Calculated properties

formula	space group	theory	remark	result
MnK$_2$Si$_3$O$_8$	P1	r²SCAN+U	-	average manganese spin moment with its induced spin polarisation included 5 μ_B
rocksalt EuO	-	r²SCAN+U	-	average europium spin moment with its induced spin polarisation included 7 μ_B
VMg$_2$SrF$_8$	Cmmm	r²SCAN+U	-	average vanadium spin moment with its induced spin polarisation included 3 μ_B
GaCrV	P3m1	r2SCAN	With all its spins parallel, the crystal lies 63 meV per spin above this order in r2SCAN, which is far less than in the model. So its spins don't follow the model, and none of these values can be relied on	average vanadium spin moment with its induced spin polarisation included 1.48 μ_B; average chromium spin moment with its induced spin polarisation included 1.94 μ_B
CrAl$_3$S$_6$	R3	r2SCAN	-	average chromium spin moment with its induced spin polarisation included 3 μ_B
ZnRbCs$_2$F$_6$	Fm-3m	r2SCAN	-	average zinc spin moment with its induced spin polarisation included 1 μ_B
CoAl2Cl8	C2/c	r²SCAN+U+rVV10	-	average cobalt spin moment with its induced spin polarisation included 3 μ_B
IrCaF$_6$	R-3	r2SCAN	-	average iridium spin moment with its induced spin polarisation included 1 μ_B